First-principles data

We ran GGA-PBEsol on Ga5PAs4 (space group R3m) and found that its formation energy per atom is -0.3 eV/atom.

As measured, BP (F-43m) has a formation enthalpy of -27.6 kcal/mol, or -0.598 eV/atom (cubic, 298 K). When c-BP is calculated with r2SCAN meta-GGA, the formation energy per atom is -0.5 eV/atom.

We ran r2SCAN meta-GGA on orthorhombic Sb₄Se₅S (space group Pmn2₁) (remark: doubtful: it includes the strain energy of another functional's geometry) and found that its formation energy per atom is -0.3 eV/atom.

We ran GGA-PBEsol on trigonal HfZrTiN₃ (space group P3m1) and found that its formation energy per atom is -1.9 eV/atom.

When orthorhombic NiPdGe₂ (space group Pmn2₁) is calculated with GGA-PBE, the formation energy per atom is -0.3 eV/atom.

We ran PET-MAD-S 1.6+D3(BJ) (machine-learned potential) on Sc5AlIn2N8 (space group P2) and found that its formation energy per atom is -1.6 eV/atom.

When orthorhombic Na₂AuAs (space group Cmcm) is calculated with GGA-PBE, the formation energy per atom is -0.5 eV/atom.

We ran WC on orthorhombic Ti₃CN₂ (space group Immm) (remark: doubtful: it includes the strain energy of another functional's geometry) and found that its formation energy per atom is -1.8 eV/atom.

We ran GGA-PBE on hexagonal HfZrN₂ (space group P-6m2) and found that its formation energy per atom is -1.7 eV/atom.

When orthorhombic Pt₃Cu (space group Pmmm) is calculated with WC (remark: doubtful: it includes the strain energy of another functional's geometry), the formation energy per atom is 0.0 eV/atom.

When tetragonal LuGe₂NbO₈ (space group I-4m2) is calculated with WC (remark: doubtful: it includes the strain energy of another functional's geometry), the formation energy per atom is -2.3 eV/atom.

We ran DFT-LDA on tetragonal Fe₂CoNi (space group P4/mmm) (remark: doubtful: it includes the strain energy of another functional's geometry) and found that its formation energy per atom is 0.0 eV/atom.